{"compound": "WC", "space_group": "P-6m2, hexagonal", "system": "one He atom captured by the C monovacancy", "method": "RPBE on rescaled r²SCAN geometries", "remark": "not checked against measurements", "log10 of the vacancy-to-host-atom ratio at which half of the helium is trapped at 100 °C": -22.6, "log10 of the vacancy-to-host-atom ratio at which half of the helium is trapped at 400 °C": -13.1, "log10 of the vacancy-to-host-atom ratio at which half of the helium is trapped at 800 °C": -8.8}
{"compound": "TiSi2", "space_group": "Cmcm, orthorhombic", "system": "one He atom captured by the Ti monovacancy", "method": "RPBE on rescaled r²SCAN geometries", "remark": "not checked against measurements", "log10 of the vacancy-to-host-atom ratio at which half of the helium is trapped at 100 °C": -37.8, "log10 of the vacancy-to-host-atom ratio at which half of the helium is trapped at 400 °C": -21.3, "log10 of the vacancy-to-host-atom ratio at which half of the helium is trapped at 800 °C": -13.7}
{"compound": "Al3Nb", "space_group": "I4/mmm, tetragonal", "system": "one He atom captured by the Al monovacancy, the lowest of the inequivalent Al sites", "method": "RPBE on rescaled r²SCAN geometries", "remark": "not checked against measurements", "log10 of the vacancy-to-host-atom ratio at which half of the helium is trapped at 100 °C": -31.3, "log10 of the vacancy-to-host-atom ratio at which half of the helium is trapped at 400 °C": -17.7, "log10 of the vacancy-to-host-atom ratio at which half of the helium is trapped at 800 °C": -11.5}
{"compound": "Ti5Si3", "space_group": "P63/mcm, hexagonal", "system": "one He atom captured by the Ti monovacancy, the lowest of the inequivalent Ti sites", "method": "RPBE on rescaled r²SCAN geometries", "remark": "not checked against measurements", "log10 of the vacancy-to-host-atom ratio at which half of the helium is trapped at 100 °C": -13.1, "log10 of the vacancy-to-host-atom ratio at which half of the helium is trapped at 400 °C": -7.6, "log10 of the vacancy-to-host-atom ratio at which half of the helium is trapped at 800 °C": -5.1}